DFT results

1. Ge, Gd substitutional: DD-RSH-CAM Gd–Ge nearest-neighbour bond length for charge +1 2.74 Å, distance of the Gd atom from the lattice site, charge +1 1.22 Å, Gd–Ge nearest-neighbour bond length for charge 0 2.76 Å, distance of the Gd atom from the lattice site, charge 0 1.17 Å, Gd–Ge nearest-neighbour bond length for charge -1 2.79 Å, distance of the Gd atom from the lattice site, charge -1 1.18 Å